{"compound": "third TS of the aqueous Ga(OH)2(H2O)-PH2 + HF reaction (Ga-P bond-breaking pathway, cluster model of GaP)", "system": "1 further explicit water, etchant at 1 mol/L, a path on which the metal first binds the new group; at this point: Ga-P breaks", "method": "B3LYP-D4/C-PCM", "Ga(central)–P(leaving) bond length [Å]": 3.814, "unsigned wavenumber of the imaginary mode [cm⁻¹]": 48}
{"compound": "gaseous GaH3(NMe3)", "system": "name: trihydrido(trimethylamine)gallium", "method": "CCSD(T)//ωB97X-D3(BJ)", "remark": "not checked against measurements; the ion is at best metastable", "E(neutral) − E(anion) at the optimised anion geometry (weakly bound fragments) [eV]": 1.03}
{"compound": "gas-phase ion-pair formation e⁻ + In(tBu)3 → In(tBu)2⁻ + tBu⁺ + e⁻", "method": "r²SCAN-D4//ωB97X-D3(BJ)", "remark": "not checked against measurements", "0 K thermochemical limit for the reaction [eV]": 7.12}
{"compound": "Al(acac)Cl adsorbed on Al/Co-terminated CoAl(110)", "system": "acac: acetylacetonate", "method": "rev-vdW-DF2", "remark": "the program warned about an electronic state", "net atoms-in-molecules (AIM) charge of the adsorbate [e]": -0.81, "ΔΦ upon adsorption (1 adsorbate per 0.91 nm²) [eV]": -0.05, "maximum harmonic vibrational wavenumber of the adsorbate [cm⁻¹]": 3023}
{"compound": "Al(111) + 0.9 H nm⁻² (terrace)", "system": "etch step *AlH + *H → AlH2(g) (the Al is an adatom, and takes H from the terrace), periodic surface cell, 1.10 nm² in area", "method": "transition-state theory on r²SCAN+rVV10", "remark": "not checked against measurements; the products lie above the transition state; the saddle may be that of another motion", "log10 of the rate constant of crossing the barrier in s⁻¹ from the start of the path, 25 °C": 10.8, "log10 of the rate constant of crossing the barrier in s⁻¹ from the start of the path, 250 °C": 12.0}
{"compound": "gaseous Fe(C2Me2)(CO)3", "system": "name: (2-butyne)tricarbonyliron", "method": "r²SCAN-D4//ωB97X-D3(BJ)", "remark": "not checked against measurements; the double hybrid and the other functionals disagree", "vertical ionization energy [eV]": 8.23, "VEA [eV]": 1.25, "electron affinity E(optimized neutral) − E(optimized anion) [eV]": 1.66, "negative-ion vertical detachment energy [eV]": 1.91}
{"compound": "added oxygen atom in amorphous W36Si14N50", "system": "ensemble average over cells, no zero-point contribution", "method": "DFT (r2SCAN)", "remark": "not checked against measurements; for H in metallic glasses such barriers are mostly above the measured ones; a learned potential made the glass", "per-atom permeation barrier with respect to gaseous triplet O2 [eV]": -0.47, "E_a for diffusion [eV]": 3.76}
{"compound": "Ru", "space_group": "P6_3/mmc", "system": "1/3[-12-10](10-10) slip, ε_xx = ε_yy = +2%, with x and y in the plane", "method": "LDA on r²SCAN geometries", "remark": "not checked against measurements", "unstable SFE with both in-plane and out-of-plane relaxation [mJ/m²]": 1304}
{"compound": "cleavage of the Si–O bond by aqueous F⁻ in the SiF3-OSi(OH)F2 cluster model of SiO2", "system": "1 M etchant, 3 more waters treated explicitly, associative channel", "method": "r²SCAN-D4/SMD//B3LYP-D4", "remark": "this method missed its lab check; in ωB97M-V/SMD it lies below a neighboring minimum, so is no barrier from that side", "G(TS3, H transfer) − G(isolated reactants) at 25 °C [kJ/mol]": -29.9}
{"compound": "polar o-HfO2 with 6.25% of the cations replaced by Ti", "system": "biaxially strained (-3%) (111) film, one Hf30Ti2O64 special quasi-random supercell, monodomain state, direction 1 the long axis and direction 3 the polar axis, with P measured from fluorite", "method": "DFT (PBEsol)", "remark": "not checked against measurements", "stiffness tensor element c11 [GPa]": 455, "stiffness tensor element c22 [GPa]": 416, "stiffness tensor element c33 [GPa]": 386, "stiffness tensor element c23 [GPa]": 142, "stiffness tensor element c13 [GPa]": 147, "stiffness tensor element c12 [GPa]": 194}
{"compound": "In-Ga-Zn oxide (amorphous, 2:2:1 metal atomic ratio)", "system": "O atom (bonded to 1 In and 2 Ga; 2.45 Å from the defect) at interstitial H (charge -1; as H on metal; nearest metals In at 1.7 Å, Ga at 2.5 Å, Ga at 2.6 Å, Zn at 3.2 Å and Ga at 3.3 Å)", "method": "DFT (r2SCAN)", "remark": "such values missed their lab check; a learned potential made the glass; usually not the lowest form at this charge; includes a lasting rearrangement of the glass", "¹⁷O QCC (C_Q) [MHz]": 5.72, "quadrupolar asymmetry": 0.25}
{"compound": "AlSb", "system": "P_Al", "method": "r²SCAN+rVV10", "phosphorus Bader net charge at a total defect charge of +2 [e]": -0.51, "phosphorus Bader net charge at a total defect charge of +1 [e]": -0.42, "phosphorus Bader net charge at a total defect charge of 0 [e]": -0.34, "phosphorus Bader net charge at a total defect charge of -1 [e]": -0.49}
{"compound": "gas-phase reaction Co(CO)2(NO)(PEt3) → Co(CO)2(NO) + PEt3", "method": "ωB97M(2)//PBE0-D3(BJ)", "remark": "this method missed its lab check; the functionals disagree widely; far from the other functionals", "bond dissociation energy at 298 K (as an enthalpy) [kJ/mol]": 311.6}
{"compound": "alpha-Al2O3", "space_group": "R-3c", "system": "H_i-Mg_Al associate, charge -1, spin 1/2, about C3 symmetry, nucleus: Al with 6 O at 1.86 to 1.98 Å, 2.77 Å from the atom with the most spin, mean of 3 alike", "method": "DD-PBE0 on HSE06 geometries", "remark": "this charge is never the stable one; the isotropic part lacks core polarization", "isotropic hyperfine parameter a for ²⁷Al [MHz]": -2.72, "²⁷Al anisotropic hyperfine constant b (A∥ = a + 2b) [MHz]": 0.72}
{"compound": "clean (110) facet of W", "system": "reaction OctPO3H2 → C8H18O3P* + H* (by C-H scission; OctPO3H2 = octylphosphonic acid), cell footprint 1.48 nm², gas pressure set to 10 Pa", "method": "transition-state theory on optB88-vdW//r²SCAN+rVV10", "remark": "r2SCAN+rVV10 missed its lab check on sticking probabilities; crowded by its periodic images; with estimated vibrations", "lg(k/s⁻¹) for the reaction starting from the adsorbed state, 250 °C": 5.7}
{"compound": "an isolated pair of neutral He and Fe atoms", "system": "lowest electronic state found, head-on collision, by centre-of-mass energy", "method": "scalar-relativistic Hartree-Fock", "remark": "not checked against measurements", "distance of closest approach at 1 eV [Å]": 1.910, "distance of closest approach at 3 eV [Å]": 1.422, "distance of closest approach at 10 eV [Å]": 1.073, "distance of closest approach at 30 eV [Å]": 0.795, "distance of closest approach at 100 eV [Å]": 0.538, "distance of closest approach at 300 eV [Å]": 0.3644}
{"compound": "In-Ga-Zn oxide (amorphous, 2:1:2 metal atomic ratio)", "system": "O atom (bonded to 2 In and 1 Zn; to 2 In and 2 Zn without the defect; 2.82 Å from the defect) at an O vacancy holding one H (charge -1; as H on metal; the missing O was bonded to 2 Ga and 1 Zn; nearest metals Zn at 1.7 Å, Ga at 1.8 Å, Ga at 2.6 Å, Zn at 2.9 Å and In at 3.2 Å)", "method": "DFT (r2SCAN)", "remark": "such values missed their lab check; a learned potential made the glass; it may ionize in a larger cell; metals trap two of the electrons, and in HSE06 such forms are almost never as stable as charge +1; includes a lasting rearrangement of the glass; the sign means little, as η is near 1", "¹⁷O QCC (C_Q) [MHz]": -3.54, "quadrupolar asymmetry": 0.91}
{"compound": "O vacancy in amorphous In–Ga–O with a cation ratio In:Ga of 1:2", "method": "DD-PBE0", "remark": "a learned potential made the glass; not checked against measurements", "SD over samples of the (+2/0) charge-transition level between the most stable sites of each charge [eV]": 0.10}
{"compound": "HF on GaN(0001) with F:top-Ga = 3:4", "system": "non-dissociative adsorption, θ = 0.95 nm⁻²", "method": "ωB97M-V//r²SCAN+rVV10", "remark": "not checked against measurements; partly dissociated, with a bond stretched by over 18%; the slab has an unscreened polarization field; a bond of the surface opens", "adsorption energy E_ads (negative = exothermic) [eV]": -1.17}
{"compound": "free pair of neutral nickel and platinum atoms", "system": "lowest electronic state found, unrestricted calculation", "method": "scalar-relativistic r²SCAN", "net number of unpaired electrons at 1.4 Å": 2, "net number of unpaired electrons at 1.5 Å": 2, "net number of unpaired electrons at 1.6 Å": 2, "net number of unpaired electrons at 1.8 Å": 2, "net number of unpaired electrons at 2 Å": 2}
{"compound": "Be-doped wurtzite ZnO with Be on 8.33% of cation sites", "system": "film orientation (0001), +1% biaxial strain, single quasi-random Zn44Be4O48 supercell, mono-domain", "method": "r²SCAN+rVV10", "remark": "this method missed its lab check", "d33,f along the film normal [pm/V]": 6.66}
{"compound": "NH2NH(ad) → NH2N(ad) + H(ad) on β-Mo2N(001) (Mo/N-terminated)", "method": "optB88-vdW//rev-vdW-DF2", "remark": "the same calculation in rev-vdW-DF2 missed its lab check", "intrinsic activation energy of the surface step, from the adsorbed reactant [eV]": 1.30}
{"compound": "free pair of neutral aluminum and lanthanum atoms", "system": "pair energy minus the sum of the isolated-atom energies, lowest state found", "method": "scalar-relativistic Hartree-Fock", "remark": "not checked against measurements", "interaction energy at a separation of 0.25 Å [eV]": 7739.7, "interaction energy at a separation of 0.3 Å [eV]": 5152.1, "interaction energy at a separation of 0.35 Å [eV]": 3526.9, "interaction energy at a separation of 0.4 Å [eV]": 2468.7, "interaction energy at a separation of 0.45 Å [eV]": 1784.6, "interaction energy at a separation of 0.5 Å [eV]": 1332.8}
{"compound": "trisilylamine adsorbed on bare Cu(111)", "system": "non-dissociative adsorption, θ = 1.14 nm⁻²", "method": "r²SCAN+rVV10", "remark": "this method missed its lab check", "adsorption energy E_ads (negative = exothermic) [eV]": -1.32}
{"compound": "amorphous sp² network of BN", "system": "one N2 molecule, most favorable site in one cell, center to nearest glass atom 2.8 Å before insertion, shortest contact after insertion 2.72 Å for N–B, no thermal motion", "method": "r²SCAN+rVV10", "remark": "the glass is a bond-switching model; for the intact gas, which may also react with the glass", "harmonic wavenumber ν̃ of the highest-frequency guest mode in a rigid glass matrix [cm⁻¹]": 2470, "guest harm. vib. freq. (2nd highest, glass fixed) [cm⁻¹]": 200, "3rd highest harmonic normal-mode frequency of the gas species with the glass network fixed [cm⁻¹]": 170, "4th highest harmonic vibrational wavenumber of the guest in the rigid glass [cm⁻¹]": 120, "5th highest harmonic vibrational wavenumber of the guest in the rigid glass [cm⁻¹]": 100, "6th highest harmonic vibrational wavenumber of the guest in the rigid glass [cm⁻¹]": 40}
{"compound": "bare RuAl(110)", "system": "Mg atom (in C5H5Mg; bonded to 5 C, and to 2 Ru and Al of the surface) of reacted MgCp2 (split into C5H5Mg (on Al and Ru) and C5H5 (on Ru)), coverage 1.00 per nm²", "method": "PBEsol ΔSCF on r²SCAN+rVV10 geometries", "remark": "its lab check passed, but had no case like this; its calibration, in a metal, may not carry over; other products may be lower", "Mg 2p3/2 XPS peak position on a Fermi-referenced binding-energy scale calibrated with one measured line [eV]": 49.48}
{"compound": "amorphous SiO2 with 4.1 F per nm²", "system": "tricarbonyl(trimethylenemethane)ruthenium adsorbed, 1.45 nm² cell", "method": "transition-state theory on rev-vdW-DF2//r²SCAN+rVV10", "remark": "not checked against measurements; one patch of a glass that a learned potential made; the slab has a lower form", "activation energy for molecular desorption from the Arrhenius equation at 250 °C [eV]": 0.46, "log10 of the molecular desorption rate constant in s⁻¹ at 150 °C": 11.7, "log10 of the molecular desorption rate constant in s⁻¹ at 250 °C": 12.8}
{"compound": "gaseous Pt(acac)⁺", "system": "singlet, cation of: (acetylacetonato)platinum", "method": "ωB97X-D3(BJ)", "energy of zero-point vibrations [eV]": 3.103}
{"compound": "tetragonal GeO2", "system": "S_O, neutral point defects, number density 1·10²⁰ cm⁻³", "method": "r²SCAN + T-matrix and Boltzmann transport", "remark": "this method missed its lab check", "mean phonon-defect scattering rate at 1.5 THz (force-constant perturbation only) [ns⁻¹]": 0.74, "mean phonon-defect scattering rate at 2 THz (force-constant perturbation only) [ns⁻¹]": 2.5, "mean phonon-defect scattering rate at 3 THz (force-constant perturbation only) [ns⁻¹]": 27, "mean phonon-defect scattering rate at 4 THz (force-constant perturbation only) [ns⁻¹]": 72, "mean phonon-defect scattering rate at 6 THz (force-constant perturbation only) [ns⁻¹]": 77, "mean phonon-defect scattering rate at 8 THz (force-constant perturbation only) [ns⁻¹]": 66}
{"compound": "Al2Au", "space_group": "Fm-3m", "system": "0.2 at% Au above stoichiometry", "method": "PBEsol + dilute-defect thermodynamics", "remark": "the same calculation in r2SCAN missed its lab check on diffusion in compounds; a lower path may exist", "effective diffusion activation energy at 300 °C, divacancy mechanism, including formation and migration terms [eV]": 4.75}
{"compound": "gaseous COF2⁻", "system": "doublet, anion of: carbonyl fluoride", "method": "ωB97X-D3(BJ)", "net atomic charge of carbon in the Hirshfeld scheme [e]": -0.05, "net atomic charge of oxygen in the Hirshfeld scheme [e]": -0.45, "Hirshfeld charge on each F atom [e]": -0.25, "Hirshfeld spin population on the C atom": 0.58, "Hirshfeld spin population on the O atom": 0.21, "per-atom F Hirshfeld spin population": 0.10}
{"compound": "single Au adatom on freestanding graphene with a trivacancy (V3)", "system": "adsorbed state, relaxed", "method": "r²SCAN+rVV10", "remark": "this method missed its lab check", "perpendicular distance from the mid-plane of the sheet [Å]": 0.00}